Simulation summary

Calculations on AlSrF6 (space group Fm-3m) with r2SCAN yield a mean Bader charge (Sr) of 1.77 e, a mean Bader charge (Al) of 2.64 e and a mean Bader charge (F) of -0.74 e. Calculations on ThYbGe2O7 (space group C2) with r2SCAN yield a reflectance (450 nm) of 8 %, a reflectance (550 nm) of 6 %, a reflectance (633 nm) of 11 % and a reflectance (650 nm) of 11 %. With r2SCAN, we obtain for LaCuSi3 (space group Cmmm) an absorption of a small sphere in water (400 to 700 nm) of 15 μm²/μm³ and an absorption of a small sphere in water (700 to 1350 nm) of 4.9 μm²/μm³. With r2SCAN, we obtain for V6PdAl (space group Pm-3) an interband ε2 (0.5 eV) of 100, an interband ε2 (0.75 eV) of 59, an interband ε2 (1 eV) of 55, an interband ε2 (1.25 eV) of 55, an interband ε2 (1.5 eV) of 44 and an interband ε2 (2 eV) of 31. Calculations on Ta2Nb4Si5 (space group Ibam) with r2SCAN yield a unscreened plasma energy of free electrons of 2.57 eV, a least unscreened plasma energy over polarisations of 1.95 eV, a lowest plasmon of 20.45 eV, a sunlight absorbed by an opaque piece of 44 %, a daylight through a 10 nm film of 23 % and a width of hyperbolic range of 0.00 eV. With r²SCAN+rVV10, we obtain for Ca8As5S (space group I-4) a field gradient Vzz (S) of 1.93 ×10²¹ V/m², a field gradient's asymmetry (S) of 0.00, a quadrupole coupling size (S) of 3.23 MHz and a highest NQR line (S) of 1.62 MHz. Calculations on SnGa3Ag4La2 (space group P-4m2) with r2SCAN yield an energy of formation of -0.42 eV/atom. Calculations on Mn2Pd8Sn (space group C2/m) with r2SCAN yield a largest spin moment within a sphere of 4.16 μB. With r²SCAN+rVV10, we obtain for RhMnSb6 (space group C2/m) an elastic constant (C11) of 129 GPa, an elastic constant (C12) of 32.8 GPa, an elastic constant (C13) of 44.3 GPa, an elastic constant (C22) of 147 GPa, an elastic constant (C23) of 28.6 GPa and an elastic constant (C33) of 119 GPa. With r2SCAN, we obtain for Pd5Pu (space group Cmmm) an interband ε2 (3 eV) of 17 and an interband ε2 (5 eV) of 9.5. Calculations on NbAlSr4O8 (space group P2_1/c) with r2SCAN yield a nearest neighbours (Al–O) of 1.75 Å, a nearest neighbours (Nb–O) of 1.89 Å and a nearest neighbours (Sr–O) of 2.38 Å. Calculations on Sn2PbSrBr8 (space group P2/m) with r²SCAN+rVV10 yield a mean electron mass of 0.66 m_e. With r2SCAN, we obtain for AlAu6Ag12 (space group R-3) an electrons per atom (filled shells, Ag 4d) of 9.9, a band centre from the Fermi level (filled shells, Ag 4d) of -4.59 eV, an electrons per atom (filled shells, Au 5d) of 9.8, a band centre from the Fermi level (filled shells, Au 5d) of -4.57 eV, an electrons per atom (filled shells, Al 3p) of 2.7 and a band centre from the Fermi level (filled shells, Al 3p) of -4.30 eV. Calculations on Rb4HBr2Cl (space group P2/m) with r²SCAN+rVV10 yield a mean Bader charge (Rb) of 0.83 e, a mean Bader charge (H) of -0.79 e, a mean Bader charge (Br) of -0.83 e and a mean Bader charge (Cl) of -0.85 e. Calculations on PbFe2P4O14 (space group P-1) with r²SCAN+U yield an energy of formation of -2.26 eV/atom. Calculations on HgPbCa2Cl8 (space group P2/m) with r²SCAN+rVV10 shifted to the HSE06 gap yield a refractive index at 589 nm (at 40° from c) of 1.87, a refractive index at 589 nm (at 40° from a) of 1.89 and a refractive index at 589 nm (along b) of 1.93.